the AlPSb (Sb content 37.5%)/Ge heterojunction, (110) orientation, at the in-plane lattice constant of Ge was studied in HSE06 + spin-orbit coupling (remark: this method failed a lab check: barrier for electrons), where its electron barrier from the first layer into the second equals 0.234 eV. the GaN/InAlN (In content 18.75%) heterojunction, (0001) orientation, at the in-plane lattice constant of In0.1875Al0.8125N was studied in HSE06 + spin-orbit coupling, where its electron barrier from the first layer into the second equals 0.308 eV, its calculated first layer's gap equals 3.219 eV and its calculated second layer's gap equals 3.669 eV. the AlGaAs (Al content 62.5%)/InGaP (In content 25%) heterojunction, (001) orientation, at the in-plane lattice constant of GaAs was studied in HSE06 + spin-orbit coupling, where its electron barrier from the first layer into the second equals -0.068 eV, its hole barrier from the first layer into the second equals 0.032 eV, its calculated first layer's gap equals 1.955 eV and its calculated second layer's gap equals 1.919 eV. Within HSE06 + spin-orbit coupling, Si0.625Ge0.375/Si0.875Ge0.125 on Si(001) is found to have an electron barrier from the first layer into the second of -0.093 eV, a hole barrier from the first layer into the second of 0.259 eV, a calculated first layer's gap of 0.856 eV and a calculated second layer's gap of 1.022 eV. Within HSE06 + spin-orbit coupling, the ZnCdS (Zn content 62.5%)/AlP heterojunction, (110) orientation, at the in-plane lattice constant of Zn0.375Mg0.625S (remark: this method failed a lab check: barrier for electrons) is found to have an electron barrier from the first layer into the second of 0.118 eV. the InAsP (P content 56.25%)/In0.625Al0.375As0.875P0.125 heterojunction, (001) orientation, at the in-plane lattice constant of InP was studied in HSE06 + spin-orbit coupling, where its electron barrier from the first layer into the second equals 0.301 eV, its hole barrier from the first layer into the second equals 0.062 eV, its calculated first layer's gap equals 0.896 eV and its calculated second layer's gap equals 1.259 eV. In0.0625Al0.9375Sb/GaSb on In0.0625Al0.9375Sb(001) was studied in HSE06 + spin-orbit coupling, where its electron barrier from the first layer into the second equals -0.617 eV, its hole barrier from the first layer into the second equals -0.483 eV, its calculated first layer's gap equals 1.517 eV and its calculated second layer's gap equals 0.417 eV. the β-Ga2O3/β-(Al0.375Ga0.625)2O3 heterojunction, (010) orientation, at the in-plane lattice constant of β-Al0.25Ga1.75O3 was studied in a dielectric-dependent hybrid + spin-orbit coupling, where its electron barrier from the first layer into the second equals 0.765 eV, its calculated first layer's gap equals 5.107 eV and its calculated second layer's gap equals 5.848 eV. Within HSE06 + spin-orbit coupling, the SiGe (Ge content 78.125%)/SiGe (Ge content 59.375%) heterojunction, (001) orientation, at the in-plane lattice constant of Si is found to have an electron barrier from the first layer into the second of -0.075 eV, a hole barrier from the first layer into the second of 0.198 eV, a calculated first layer's gap of 0.590 eV and a calculated second layer's gap of 0.713 eV. Within a dielectric-dependent hybrid + spin-orbit coupling, the β-Al1.5In0.25Ga0.25O3/β-(Al0.375Ga0.625)2O3 heterojunction, (010) orientation, at the in-plane lattice constant of β-Al1.5In0.25Ga0.25O3 is found to have an electron barrier from the first layer into the second of -0.161 eV, a calculated first layer's gap of 6.358 eV and a calculated second layer's gap of 5.982 eV. the GaAsSb (Sb content 93.75%)/AlGaSb (Al content 31.25%) heterojunction, (110) orientation, at the in-plane lattice constant of GaSb was studied in HSE06 + spin-orbit coupling, where its electron barrier from the first layer into the second equals 0.389 eV, its hole barrier from the first layer into the second equals 0.112 eV, its calculated first layer's gap equals 0.481 eV and its calculated second layer's gap equals 0.983 eV. the AlSb/In0.625Al0.25Ga0.125As0.5625Sb0.4375 heterojunction, (001) orientation, at the in-plane lattice constant of GaSb was studied in HSE06 + spin-orbit coupling, where its electron barrier from the first layer into the second equals -0.847 eV, its hole barrier from the first layer into the second equals -0.032 eV, its calculated first layer's gap equals 1.456 eV and its calculated second layer's gap equals 0.577 eV. Within a dielectric-dependent hybrid + spin-orbit coupling, SrSnO3/BaZr0.75Ti0.25O3 on LaInO3(001) (remark: this method failed a lab check: barrier for electrons) is found to have an electron barrier from the first layer into the second of 0.749 eV. Within a dielectric-dependent hybrid + spin-orbit coupling, SrTiO3/KTaO3 on K0.5Ag0.5Ta0.25Sb0.75O3(001) (remark: this method failed a lab check: barrier for electrons) is found to have an electron barrier from the first layer into the second of -0.060 eV. InP0.8125Sb0.1875/GaAs0.125Sb0.875 on InAs0.1875P0.8125(001) was studied in HSE06 + spin-orbit coupling, where its electron barrier from the first layer into the second equals 0.501 eV, its hole barrier from the first layer into the second equals -0.681 eV, its calculated first layer's gap equals 0.813 eV and its calculated second layer's gap equals 0.632 eV. the Ge/Si0.15625Ge0.8125Sn0.03125 heterojunction, (001) orientation, at the in-plane lattice constant of Ge was studied in HSE06 + spin-orbit coupling, where its electron barrier from the first layer into the second equals 0.014 eV, its hole barrier from the first layer into the second equals 0.081 eV, its calculated first layer's gap equals 0.716 eV and its calculated second layer's gap equals 0.811 eV.